Fe₃CrV₄O₁₆ (P2/m); r²SCAN+U; mass density: 3.97 g/cm³; E_hull (compound itself excluded from the hull): 4 meV per atom
Nb₅Al₂C₃ (R3̄m); DFT-r2SCAN; mass density: 6.63 g/cm³; E_hull (compound itself excluded from the hull): -1 meV per atom; E_coh per atom: 6.84 eV/atom; total density of states (TDOS) at EF: 0.29 per eV per atom
Pb₄As₃ (R3̄m); r²SCAN+rVV10; mass density: 8.91 g/cm³; E_hull (compound itself excluded from the hull): 9 meV per atom; E_coh per atom: 3.18 eV/atom; total density of states (TDOS) at EF: 0.30 per eV per atom
Rb₃CuSe₂ (R3̄c); r²SCAN+rVV10; mass density: 3.56 g/cm³; E_hull (compound itself excluded from the hull): -4 meV per atom; E_coh per atom: 3.04 eV/atom